initially bare anatase TiO2(001), after adsorbing 3.1 HCl per nm² (1.28 nm² cell) was studied in r2SCAN+rVV10 (remark: a rebuilt layer, which a real surface needn't reach; from a provisional projection; the starting surface has a lower form), where its ICOHP_avg,before of retained O–Ti back bonds for surface O that ends up bonded to 1 added H equals -2.69 eV and its post-modification mean ICOHP of surviving back bonds to Ti at surface O bonded to 1 added H equals -7.27 eV.
Within r2SCAN+rVV10, vacancy-compensated Gd-doped HfO2 in the antipolar Pbca structure, 6.25% Gd on cation sites, 1.56% V_O on O sites (ε_xx = ε_yy = -1% referred to the polar phase's (001) plane, this phase's own lowest-energy orientation, one SQS realization, Hf30Gd2O63) is found to have a unit-cell volume per cation site of 33.08 Å3 and an in-plane film stress, averaged over the two in-plane directions (tensile > 0) of -3.8 GPa.
Within PBE0-D3(BJ)//ωB97X-D3(BJ), the gas-phase abstraction Rh(Me-amd)(CO)2 + Cl → Rh(CH3NC(CH3)NCH2)(CO)2 + HCl (Me-amd: N,N'-dimethylacetamidinate) (remark: the same calculation in ωB97M-V missed its lab check on activation energies; the saddle lies below the separated products) is found to have a doublet TS enthalpy relative to isolated reactants (T = 298 K) of -79.7 kJ mol⁻¹.
Within harmonic transition-state theory on RPBE//rev-vdW-DF2, MoOCl4* ⟶ MoOCl3* + Cl* on a 7.4 nm⁻² Cl-precovered, Si-terminated Mo3Si(110) surface (cell cross-section 1.35 nm^2) (remark: the layer rearranges into a higher form than its reference, and a lower one may exist; only an estimate, as no saddle converged; may be too fast, as any rise to the separated fragments isn't counted; the reactant is unbound in this method, so this means little) is found to have a log10 k_f(200 °C) in s⁻¹ of -18.5, a log10 k_f(300 °C) in s⁻¹ of -13.5 and a log10 k_f(400 °C) in s⁻¹ of -9.9.
Within r2SCAN ΔSCF on r2SCAN+rVV10 geometries, an O atom (bonded to Ru; one of 2 alike) of intact adsorbed RuO4 on hydroxyl-terminated monoclinic HfO2 (-111) (terminal OH: 2.3 nm⁻², bridging OH: 2.3 nm⁻², H2O: 2.3 nm⁻²) (at a coverage of 0.76/nm²) (remark: its lab check passed, but had no case like this; a bond of the surface opens; less sure, as electrons probably drifted into a level that the hole pulls down) is found to have an E_B(O 1s) (adsorbate-free surface E_vac = 0, calibrated to one experimental line) of 536.00 eV, an O 1s core-level shift with respect to the substrate line of 1.27 eV and a final-state (screening) contribution to the O 1s binding energy shift from the substrate line of -1.28 eV.
Within r2SCAN, an O atom (bonded to 3 In and 1 Zn; 3.41 Å from the defect) at an O vacancy holding two H (charge 0; as two H on metals; the missing O was bonded to 1 In and 2 Zn; nearest metals Zn at 2.0 Å, In at 2.1 Å, Zn at 2.3 Å, In at 3.4 Å and In at 3.4 Å) in amorphous In-Zn oxide (In:Zn = 2:1) (remark: not checked against measurements; a learned potential made the glass; with the core hole its sign may differ) is found to have an O 1s binding energy shift without final-state effects, relative to the O average in the defect-free film of 0.40 eV and an initial-state contribution to the O 1s binding energy shift, referenced to the same atom with no defect present of 0.33 eV.
Within r2SCAN, an O atom (bonded to 1 Ga and 3 Zn; 2.79 Å from the defect) at an O vacancy with one H 2.2 Å away (charge -1; as H on metal; the missing O was bonded to 2 Ga and 1 Zn; the metals nearest to the vacant site are Ga at 1.6 Å, Ga at 1.6 Å, Zn at 2.1 Å, Ga at 3.2 Å and Zn at 3.4 Å) in a-InGaZnO4 cooled at a rate of 3 × 10¹² K/s (remark: not checked against measurements; a learned potential made the glass; metals trap two of the electrons, and in HSE06 such forms are almost never as stable as charge +1; without the cell's charged background, about 0.2 eV higher per unit of positive charge; with the core hole its sign may differ) is found to have an O 1s binding energy shift without final-state effects, relative to the O average in the defect-free film of 0.14 eV and an initial-state contribution to the O 1s binding energy shift, referenced to the same atom with no defect present of -0.16 eV.
Within HSE06, interstitial Ti in zinc-blende GaAs [F-43m] (charge +2, spin 1, about C3v symmetry, nucleus: As with 4 Ga at 2.38 to 2.47 Å, 5.05 Å from the atom with the most spin, mean of 3 alike) (remark: the isotropic part lacks core polarization; in a test radical the isotropic part was over 25% off the all-electron value) is found to have an A_iso(⁷⁵As) of 11.0 MHz and an axial component T of the As-75 hyperfine tensor (A∥ = a_iso + 2T) of -0.24 MHz.